Computed values

Crystal	Space group	System	Theory	Remark	Result
gas-phase formation of WO2(SiHCl2)Cl and HCl from WO2Cl2 and SiH2Cl2 by silylation	-	-	ωB97M-V//ωB97X-D3(BJ)	not checked against measurements	activation enthalpy at 298 K relative to the separated reactants on the singlet surface 177.1 kJ mol⁻¹
amorphous InGaZnO4 with 6.9 OH groups/nm²	-	Ta atom (in C8H19N2Ta; bonded to 2 N, and to 3 O of the surface) of the adsorbed product of the step O-H* + O-Ta(NtBu)(NEt2)2* → (O)2Ta(NtBu)(NEt2)* + HNEt2 (earlier: Ta(NtBu)(NEt2)3 binds at O-H and loses NEt2 as HNEt2), coverage 0.86 per nm²	r²SCAN on r²SCAN+rVV10 geometries	one small patch, and a learned potential made the glass; the surface is metastable, as it has a lower form; the product may have lower forms	Bader atomic charge q(Ta) in the electronic ground state 2.53 e; atoms-in-molecules (AIM) charge on Ta with the core vacancy present and its charge counted 2.35 e; extra electrons in the adsorbate's Bader volumes with the core hole relative to the ground state (overestimate of charge transfer) 0.42
β-Ga2O3	C2/m	Pd on Ga's site, charge -1, spin 1, on the Ga site with 6 O at a mean 2.00 Å, about Cs symmetry, nucleus: Ga with 6 O at 1.89 to 2.09 Å, 3.06 Å from the atom with the most spin, mean of 2 alike	r²SCAN on HSE06 geometries	the isotropic part lacks core polarization; in a test radical the isotropic part was over 25% off the all-electron value	⁶⁹Ga isotropic hyperfine coupling -12.8 MHz; axial hyperfine coupling constant b of ⁶⁹Ga (with A∥ = a + 2b) -0.34 MHz
adsorbed CH3CH2OH on Ru(0001) bearing 1.3 preadsorbed 2,4-dimethylpentadienyl (dmpd) groups per nm²	-	1.59 nm² cell, dmpd: 2,4-dimethylpentadienyl	RPBE//rev-vdW-DF2	the same calculation in rev-vdW-DF2 missed its lab check on clean surfaces	adsorbate binding energy (negative = attractive) 0.15 eV
SiO2(101) (α-cristobalite, single SiOH: 4.9 nm⁻²)	-	C atom (in C8H19MoN2S; bonded to 3 H and C; one of 6 alike) of the adsorbed product of the step O-Mo(NtBu)2(NMe2)* + H2S → O-Mo(NtBu)2(SH)* + HNMe2 (earlier: Mo(NtBu)2(NMe2)2 binds at O-H and loses NMe2 as HNMe2), coverage 0.61 per nm²	HSE06 ΔSCF on r²SCAN+rVV10 geometries	not checked against measurements; the product may have lower forms	core-level C 1s binding-energy shift (relative to C bonded to 3 H and C in gaseous Mo(NtBu)2(NMe2)2) 0.16 eV
surface-fluorinated (-111)-oriented monoclinic HfO2 (fluorine areal density 18.3 nm⁻²)	-	surface Hf atom (bonded to 3 O and 4 F, and to F of the adsorbate; 2.1 Å below the adsorbate-free surface's top heavy atom) beside intact adsorbed HF, coverage 0.76 per nm²	HSE06 ΔSCF on r²SCAN+rVV10 geometries	its lab check passed, but had no case like this; the surface is metastable, as it has a lower form; a bond of the surface opens; less sure for a transition metal in a compound	Hf 4f7/2 chemical shift referenced to the substrate's own Hf 4f7/2 line 1.14 eV
amorphous oxide with a metal composition of In:Ga:Zn = 1:1:4	-	O atom (bonded to 1 In and 3 Zn at 1.92 to 2.27 Å), defect-free, quenched sample 5	r2SCAN meta-GGA	such values missed their lab check; a learned potential made the glass	NQCC C_Q for ¹⁷O -2.53 MHz; η (EFG) 0.70
hydroxyl-covered anatase TiO2(001) with a terminal OH density of 4.7 × 10¹⁴ cm⁻²	-	surface O atom (bonded to O and 2 Ti; 1.5 Å below the adsorbate-free surface's top heavy atom) beside reacted XeF2 (split into Xe (with no bond to the surface) and 2 × F (on Ti)), coverage 0.78 per nm²	r²SCAN+rVV10	the real surface's full reconstruction is left out; other products may be lower	O–O bond length 1.44 Å; O-Ti bond length (min) 1.87 Å; O-Ti bond length (max) 2.39 Å
transition state for H diffusion into Mo(111)	-	the most weakly bound atom of an adsorbed layer of 15.5 H atoms/nm² (8 per cell), with the others left on the surface, between its most stable site on the surface and that up to 2.15 Å deep	rev-vdW-DF2	-	height of H relative to the top atomic plane of the clean surface -0.95 Å; H–Mo nearest-neighbour distance 1.79 Å; minimum separation between this H and the remaining H adatoms 2.37 Å; net charge on hydrogen (Bader partitioning) -0.47 e
amorphous In-Zn oxide (In:Zn = 2:1)	-	O atom (bonded to 2 In and 2 Zn; 3.71 Å from the defect) at an O vacancy with one H 3.3 Å away (charge -1; as H on metal; the missing O was bonded to 3 In and 1 Zn; the metals nearest to the vacant site are In at 1.8 Å, In at 1.9 Å, In at 2.0 Å, In at 3.4 Å and In at 3.5 Å)	LAK on r²SCAN geometries	such values missed their lab check; a learned potential made the glass; metals trap two of the electrons, and in HSE06 such forms are almost never as stable as charge +1	NQCC C_Q for ¹⁷O 3.19 MHz
one S atom on free-standing graphene with a six-atom hole (one ring) whose 6 rim atoms each carry one H	-	at the transition state for passing through	r²SCAN+rVV10	-	guest–midplane distance 1.08 Å; AIM atomic charge q(S) -0.31 e; m_S within the PAW augmentation sphere 0.00 μB; shortest distance between the guest S and the C atoms of the sheet 1.82 Å; max. atomic displacement (sheet) 2.38 Å; membrane deformation energy 3.62 eV
a single Sn adatom at a B step (with a triangular microfacet) of Pt(111)	-	-	DFT (PBEsol)	-	dNN(Pt) at the step foot 2.69 Å; Bader charge at the foot of the step 0.80 e; absolute Hirshfeld spin magnetic moment at the base of the step 0.00 μB
Si₂Ge-back-bonded Ge dangling bond near the interface of SiO2 with strain-free Si0.75Ge0.25(001)	-	1.4 Å into the Si0.75Ge0.25 from interface 1, total charge 0, reaction: Ge• + H2O → Ge-OH + H	HISS	one path at one site in one model; the bonds that change differ from those named; the released atom ends up bonded, not free; not checked against measurements	EIS relative to neutral DB + H2O(g) 0.21 eV
carborundum	No. 186	cleavage fracture on (11-20) planes, 4H polytype, cut between atomic planes 1.54 Å apart, with Si and C outermost on both sides	HSE06 on r²SCAN geometries	not checked against measurements	relaxed work of separation W_sep in the 1×1 surface cell (both surfaces combined) 6.13 J m⁻²
zinc-blende ZnS(110), with one H2S for each top Zn, a third of them split into SH and H	-	band of the symmetric C-H stretch of CH3 bonded to Si (3 modes per cell) at the reacting site after the step S-H* + SiMe3(NMe2) → S-SiMe3* + HNMe2, 1.2 nm² cell	DFT (PBEsol)	not checked against measurements; the product may have lower forms; rough, from few k-points	IR band intensity per simulation cell (sum over both field directions parallel to the surface) 4.1 km/mol
the reaction TaI5* → TaI4* + I* on Al-terminated Al3Ta(110) precovered with 5.7 I per nm²	-	1.4 nm² cell	harmonic transition-state theory on RPBE//rev-vdW-DF2	the layer rearranges into a higher form than its reference, and a lower one may exist; no saddle was found on the path; may be too fast, as any rise to the separated fragments isn't counted; the reactant is unbound in this method, so this means little	log10(kf/s⁻¹) at 200 °C 6.0; log10(kf/s⁻¹) at 300 °C 7.4; log10(kf/s⁻¹) at 400 °C 8.4
zinc monoxide	-	C on the O site, net spin 1 μB at charge +3 and 0 μB at charge +2, in a metastable form at charge +3	HSE06 hybrid DFT	one charge is never the lowest (negative U); from an extrapolated curve; such barriers missed their lab check, and real ones can be far lower	classical barrier for electron capture at charge state +3 (configuration-coordinate diagram) 0.10 eV
AlH(CH2CHCH2)* on Al-terminated Ni2Al3(10-11)	-	-	optB88-vdW//rev-vdW-DF2	the same calculation in rev-vdW-DF2 missed its lab check	E_form (ref. Al(s), CH4(g), H2(g)) 1.45 eV
bilayer of a-Al2O3 on top of a-InGa3Zn2O8	-	O atom (bonded to 1 O at 1.48 Å and 2 In at 2.07 to 2.44 Å; 2.8 Å from the defect's centre; 5.8 Å into the amorphous InGa3Zn2O8 from the other interface) at interstitial O (charge 0; 6.4 Å into the amorphous InGa3Zn2O8 from the interface) in a stack	PBEsol ΔSCF on HSE06 geometries	atoms' shifts narrowly missed their lab check; one small model of the interface; includes a wider rearrangement of the stack; atoms move off their sites; a final state kept from drawing electrons into an empty level	O 1s XPS peak shift toward higher binding energy from the average position inside the amorphous InGa3Zn2O8 before the defect is introduced 1.42 eV; O 1s core-level shift in the initial-state approximation, relative to the average for atoms inside the amorphous InGa3Zn2O8 in the absence of the defect 1.34 eV; core-hole relaxation contribution to the O 1s chemical shift vs. the defect-free a-InGa3Zn2O8 interior average 0.08 eV
aqueous cleavage of the Ti-N bond of Ti(OOH)(OH)2-NHTi(OH)3 (a cluster model of titanium nitride in peroxide) by F⁻	-	3 further explicit waters, etchant at 1 mol/L, a path on which the metal first binds the new group	ωB97M-V/SMD//B3LYP-D4	this method missed its lab check; includes the metal's uptake of water; the metal may hold too few waters; forms with a further bridge, which can be much lower, were left out	electronic energy change from the separated reactants to the first transition state (forming the Ti-F bond) -82.2 kJ mol⁻¹; relative electronic energy of the intermediate with the bond uncleaved and a new ligand other than water at the metal center (separated reactants = 0) -133.3 kJ mol⁻¹; electronic energy of TS2 (Ti-N bond cleavage) relative to the separated reactants -96.9 kJ mol⁻¹; E_elec(PC) rel. to isolated reactants -204.3 kJ mol⁻¹
neutral complex [Mn(C2H4NO2)2(H2O)2] in water	-	distorted octahedral, sextet, ligand bound by 2 amine N and 2 carboxyl O; ligand, in any protonation state: glycinate	ωB97M-V/SMD//B3LYP-D4 with no outer waters	-	ε_HOMO -8.382 eV; lowest unoccupied MO energy (orbital may be spatially diffuse) 0.604 eV; implicit solvation energy -260.2 kJ mol⁻¹; dipole moment 21.93 D
bare Ir(111)	-	band of the Zn-C stretch of CH2 bonded to C and Zn (one mode per cell) at the reacting site before the step ZnEt* → Zn* + Et* (earlier: ZnEt2 dissociates at its bond to Et), 1.0 nm² cell	r²SCAN+rVV10	not checked against measurements; noisy force constants	IR intensity per cell with the field normal to the surface 3.1 km/mol
Ge(100)-(2×1), with one H on each dimer atom	-	recoil ejection of H from the surface, kick 25° from the outward normal at a random open azimuth to the H atom, which has 1 H-Ge bond to the surface and is outermost, 1.28 nm² cell at 0 K	HSE06 on r²SCAN geometries	the same calculation in r2SCAN missed its lab check on differences between elements' cohesive energies	energy cost of removing a neutral hydrogen atom with all atomic positions fixed 3.14 eV
amorphous oxide with a metal composition of In:Ga:Zn = 2:1:2	-	O atom (bonded to 3 In and 1 Zn; 3.18 Å from the defect) at an O vacancy holding one H (charge +1; as H on metal; the missing O was bonded to 1 In and 3 Zn; nearest metals Zn at 1.9 Å, Zn at 2.3 Å, Zn at 2.5 Å, In at 2.8 Å and Zn at 3.8 Å)	HSE06 on r²SCAN geometries	such values missed their lab check; a learned potential made the glass	NQCC C_Q for ¹⁷O 2.25 MHz